Calculated properties

Q: What does HISS give for an O vacancy with extra NH, near the a-HfO$_{2}$/a-InGa$_{3}$Zn$_{2}$O$_{8}$ interface (0.2 Å into the amorphous HfO2 from interface 1) (remark: one site in one model; a metastable level in HSE06; the glass itself may hold the carrier; the passivant doesn't stay bonded at the defect; includes a wider rearrangement of the stack; the same calculation in HSE06 missed its lab check)?
A: The +3/+2 trap level above the valence band edge of amorphous InGa$_{3}$Zn$_{2}$O$_{8}$ is 3.71 eV and the +2/+1 trap level above the valence band edge of amorphous InGa$_{3}$Zn$_{2}$O$_{8}$ is 3.70 eV.

Q: What does transition-state theory on ωB97M-V//r²SCAN+rVV10 give for MoO2Cl2 adsorbed on a full inhibitor layer of (dimethylamino)trimethylsilane (bound by SiMe3(NMe2) + H* → SiC3H9* + C2H7N; 3.4 per nm²), less one molecule per cell, on amorphous InGaZnO$_{4}$ with 6.9 OH/nm² (1.16 nm² cell, gas at 10 Pa) (remark: not checked against measurements; one patch of a glass that a learned potential made; the slab has a lower form; with estimated vibrations)?
A: The log10 of the equilibrium fractional coverage by the intact molecule at 400 °C, ignoring reactions is -3.4.

Q: What does r²SCAN+rVV10 on rescaled r²SCAN geometries give for one B atom captured by the Al monovacancy in cubic OsAl [#221] (B next to 8 Os and 6 Al) (remark: not checked against measurements; the lone vacancy reconstructs, with one Os atom moved from its own site to a site of Al)?
A: The ZPE-uncorrected E$_{bind}$(B_i–vacancy) with attraction taken as positive is 2.17 eV and the energy released when the vacancy captures an interstitial B atom (positive if exothermic, with r²SCAN zero-point correction) is 2.27 eV.

Q: What does CCSD(T)//ωB97X-D3(BJ) give for the gas-phase DEA reaction e⁻ + GeS → Ge + S⁻ (remark: not checked against measurements; an atom's spin-orbit lowering may be too small)?
A: The 0 K thermochemical limit for the reaction is 3.56 eV.

Q: What does HSE06//r²SCAN+rVV10 give for the removal of one surface atom as AlCl3(g) on initially clean α-Al$_{2}$O$_{3}$(0001) after 1:2 replacement of oxygen by chlorine (5.1 O nm⁻² replaced) (1.37 nm² cell) (remark: not checked against measurements; a rebuilt layer, which a real surface needn't reach; an upper bound)?
A: The energy required for removal at the least strongly held site found, any ligands being taken from the surface is 0.72 eV.

Task: estimate the HSE06 on r²SCAN geometries result for an O atom (bonded to 1 In, 1 Ga and 1 Zn at 1.83 to 2.08 Å) in amorphous In-Ga-Zn oxide (In:Ga:Zn = 3:1:2) (defect-free, quenched sample 7) (remark: such values missed their lab check; a learned potential made the glass).
Answer: ¹⁷O quadrupole coupling constant (C_Q) 5.28 MHz

Q: What does ωB97M-V//ωB97X-D3(BJ) give for the gas-phase dissociative ionization e⁻ + iPrOH → CH3CH(CH2)OH + H⁺ + 2 e⁻ (parent molecule: isopropanol)?
A: The 0 K thermochemical limit for the reaction is 17.78 eV.

Task: estimate the HSE06-D3(BJ)//r²SCAN+rVV10 result for the reaction N-Ti(NMe2)3* + NH3 → N-Ti(NH2)(NMe2)2* + HNMe2 (co-reactant's ligand exchange; following N-H* + Ti(NMe2)4 → N-Ti(NMe2)3* + HNMe2; the grafted Ti is bonded to one NH of the surface) on β-Si$_{3}$N$_{4}$(0001) surface with 6.0 NH$_{2}$/nm² and 6.0 NH/nm² (1.50 nm² cell) (remark: not checked against measurements; includes a rearrangement after desorption).
Answer: E$_{des}$ of the gaseous product -0.28 eV

Task: estimate the CCSD(T)//PBE0-D3(BJ) result for the gas-phase reaction [BH2(OH)]2 → 2 BH2(OH) (remark: not checked against measurements).
Answer: Δ$_{diss}$H(298 K) 28.6 kJ mol⁻¹

Task: estimate the PBE0-D3(BJ)//ωB97X-D3(BJ) result for dissociative electron attachment to gas-phase HfCl$_{2}$Br$_{2}$ yielding Cl⁻ and HfClBr$_{2}$ (remark: not checked against measurements).
Answer: 0 K thermochemical limit for the reaction 1.66 eV

Task: estimate the RPBE + harmonic transition-state theory on rescaled rev-vdW-DF2 geometries and vibrations result for outward migration of hydrogen at the Al/Sc-terminated (111) surface of Al$_{3}$Sc (the most weakly bound atom of an adsorbed layer of 10.3 H atoms/nm² (9 per cell), with the others left on the surface, from its most stable site up to 2.15 Å deep to that on the surface, no tunneling) (remark: not checked against measurements; the saddle leads to a state with another adatom moved).
Answer: log10 k (k in s⁻¹) at 200 °C 9.3, log10 k (k in s⁻¹) at 300 °C 10.0 and log10 k (k in s⁻¹) at 400 °C 10.5

Q: What does ωB97M-V without VV10//ωB97X-D3(BJ) give for gaseous N2F2 (name: difluorodiazene)?
A: The μ is 0.07 D and the static electronic polarizability (α$_{xx}$ + α$_{yy}$ + α$_{zz}$)/3 is 3.26 Å^3.